DFT results

crystal; symmetry; system; method; remark; Φ [eV]
PtSi; Pnma; freestanding 1.08-nm-thick (010)-oriented thin film, 6 ML thick; r2SCAN meta-GGA; this method missed its lab check on elements' work functions; 4.99